HSE06 on r2SCAN geometries run on amorphous mixed oxide of indium, gallium and zinc in the atomic proportions 1:1:2, O atom (bonded to 1 In and 2 Zn; 2.82 Å from the defect) at an O vacancy with one H 3.1 Å away (charge -1; as H on metal; the missing O was bonded to 1 In, 1 Ga and 2 Zn; the metals nearest to the vacant site are In at 1.7 Å, In at 2.1 Å, Zn at 2.2 Å, Ga at 2.7 Å and Zn at 3.2 Å) (remark: such values missed their lab check; a learned potential made the glass; metals trap two of the electrons, and in HSE06 such forms are almost never as stable as charge +1; includes a lasting rearrangement of the glass) finished: NQCC C_Q for ¹⁷O = 4.33 MHz
LAK + defect scattering theory run on CuAl (C2/m), off-center N on Cu's site, the 4i Cu site whose nearest neighbor is Al at 2.38 Å, cell with β = 125° (remark: not checked against measurements; another form may be the real one; another form has nearly the same energy) finished: Tr(Δρ_0)/(3c) (c → 0) = 20.0 μΩ cm per at.%
PBEsol on r2SCAN geometries run on one extra Rh atom in phosphosilicate glass whose P:Si atomic ratio is 1:8, ensemble mean over amorphous models, lowest-energy site in each (remark: not checked against measurements; the glass is a bond-switching model) finished: (2+/1+) defect level above the top of the valence band = 0.99 eV, (1+/0) defect level above the top of the valence band = 2.05 eV, (0/1−) defect level above the top of the valence band = 3.25 eV
r2SCAN run on tetragonal Pt2Si (I4/mmm), unsupported (112) film with a thickness of 1.43 nm, made, number of atomic layers N = 7 finished: relaxed interlayer spacing d_1,2 (layers numbered from the top) = 1.979 angstrom, relaxed interlayer spacing d_2,3 (layers numbered from the top) = 2.015 angstrom, relaxed interlayer spacing d_3,4 (layers numbered from the top) = 2.020 angstrom
rev-vdW-DF2 run on CoH(PF3)* → CoH* + PF3* on Co/Si-terminated CoSi2(110) (remark: this method puts whole depositions too far uphill) finished: surface reaction energy ΔE, each adsorbate in its own cell = -0.75 eV
HSE06 on r2SCAN+rVV10 geometries run on centrosymmetric orthorhombic (Pbcn) HfO2 with Pr dopants on 6.25% of the metal sites and dopant-compensating vacancies on 1.56% of the O sites, fully relaxed, single Hf30Pr2O63 SQS (remark: not checked against measurements; 4f levels left out) finished: calculated band-gap energy (counting any defect levels) = 4.91 eV
rev-vdW-DF2 run on GaN(10-10) with 1 ML NH2 atop surface Ga and 1 ML H atop surface N (one per site), band of the N-H stretch of weakly hydrogen-bonded NH bonded to Ga and Si (one mode per cell) at the reacting site after the step N-H* + SiMe3(NMe2) → N-SiMe3* + HNMe2, cell area 1.0 nm² (remark: the product may have lower forms) finished: harmonic vibrational wavenumber ν̃ = 3303 cm^-1
r2SCAN run on extra F atom at an interstitial site near the amorphous Al2O3/amorphous InGaZn4O7 interface, 0.3 Å into the amorphous Al2O3 from interface 1, bonded to 2 Al at charge +3, bonded to 1 Al + 1 Zn at charge -1, Fermi level at the VBM of amorphous InGaZn4O7, against F2 molecules (remark: one site in one model; not checked against measurements) finished: formation energy of the defect with charge q = 0 = -0.65 eV, formation energy of the defect with charge q = -1 = -0.50 eV
ωB97X-D3(BJ) run on reactant complex of the gas-phase ligand exchange Ti(N(CH3)2)2Cl2 + Al(CH3)3 → Ti(N(CH3)2)2(CH3)Cl + Al(CH3)2Cl, calculated as a singlet finished: S − ΣS(free reactants) at 298 K, 1 bar = -221.9 J/(mol K), internuclear distance R(Ti–Al) of the additional bond between the two reactant fragments = 2.86 angstrom, Ti–Al Mayer BO (additional inter-reactant bond) = 0.14, internuclear distance R(N–Al) of the additional bond between the two reactant fragments = 1.95 angstrom, N–Al Mayer BO (additional inter-reactant bond) = 0.52, total Hirshfeld charge of the reactant 1 fragment = 0.11 e
ωB97M-V/SMD//B3LYP-D4 run on aqueous cleavage of the Si-Si bond of SiF-Si at a corner of a ten-atom cage cut from silicon and capped with H, as on a (111) face (a cluster model of silicon) by F⁻ with NH4⁺, 3 additional explicit water molecules, 1 M preassociated etchant, associative pathway (remark: this method missed its lab check) finished: Gibbs free energy of the product complex relative to the separated reactants at 25 °C = -72.5 kJ mol⁻¹
PBEsol run on otherwise H-covered Si(110), band of the symmetric As-H stretch of AsH2 bonded to Ge (mixed with the Si-H stretch of SiH bonded to three Si; one mode per cell) at the reacting site after the step AsH3(g) → AsH2* + H* (at two bonded surface atoms (bare Ge and bare Ge)), 1.3 nm² cell (remark: the product may have lower forms) finished: harmonic vibrational wavenumber ν̃ = 2090 cm^-1
harmonic transition-state theory on optB88-vdW//rev-vdW-DF2 run on reaction AlH(CH3)2* → AlH(CH3)* + CH3* on Al-terminated θ-CuAl2(001) precovered with 3.8 (Cp) per nm², surface cell area 1.83 nm² (remark: the same calculation in rev-vdW-DF2 missed its lab check on clean surfaces' barriers; the surface itself rearranges; an adsorbed state may be short-lived; the barrier may be far too high, as the path may not begin at the reactant's lowest pose; the saddle has no imaginary mode on a rigid slab; the layer rearranges into a higher form than its reference, and a lower one may exist; the search may have missed a lower arrangement of the layer) finished: log10 of the forward rate constant in s⁻¹ at 200 °C = -3.3, log10 of the forward rate constant in s⁻¹ at 300 °C = -0.9, log10 of the forward rate constant in s⁻¹ at 400 °C = 0.7, log10 of the reverse reaction rate per site in s⁻¹ at unit coverages and 300 °C = 10.9
r2SCAN with half a core hole run on amorphous Ga-Zn-O with Ga:Zn = 2:1, O atom (neighbours Ga at 1.87 Å (which has 4 O), Ga at 1.87 Å (4 O), Zn at 1.92 Å (4 O); 3.9 Å from the defect) at an O vacancy (charge 0; the missing O was bonded to 3 Ga; nearest metals Ga at 1.4 Å, Ga at 2.2 Å, Ga at 2.8 Å, Zn at 3.3 Å and Ga at 3.3 Å), spectral broadening 1 eV, measured ZnO peak used as the energy calibration standard (remark: such values missed their lab check; a learned potential made the glass) finished: 5th peak energy in O K-XANES (of 5 peaks) = 544.4 eV
r2SCAN run on zincblende BN, complex formed by nitrogen-site sulfur and nitrogen-site sulfur (S_N–S_N), minimum-energy configuration at every charge state (remark: not checked against measurements) finished: relaxation volume in charge state 0 = 21.8 Å³, lower bound over defect orientations of the formation energy change per unit tensile biaxial strain in the (001) plane, defect charge 0 = -879 meV/%, max. slope of formation energy vs. (001) biaxial tensile strain across orientational variants of the defect, charge 0 = -808 meV/%, rate of change of the formation energy with uniaxial-stress tensile strain along [110], q = 0, lowest value over orientations = -457 meV/%, rate of change of the formation energy with uniaxial-stress tensile strain along [110], q = 0, highest value over orientations = -360 meV/%
RPBE run on single Cr atom adsorbed on Ni(111) finished: d_min(adatom–Ni) at the lowest-energy adsorption site = 2.47 angstrom, h_ad at the global-minimum site (zero at the clean surface's outermost atom) = 1.99 angstrom, Bader charge at the lowest-energy site = 0.56 e, abs(m_s) of the adatom from Hirshfeld partitioning, lowest-energy adsorption site = 4.26 μ_B, hcp-hollow energy minus fcc-hollow energy = 0.009 eV
r2SCAN run on cubic Y2O3 (Ia-3), Ca on Y's site next to a vacancy of O, in its lowest form at each charge (remark: not checked against measurements) finished: minimum principal component of the elastic dipole tensor, charge state +1, Fermi level at the valence band maximum (positive for expansion) = 1.6 eV, intermediate principal value of the elastic dipole tensor (positive = expansive) for charge state +1, Fermi level at the VBM = 3.0 eV, most positive principal value of the elastic dipole tensor for charge state +1, Fermi level pinned at the VBM (positive for an expansive defect) = 4.9 eV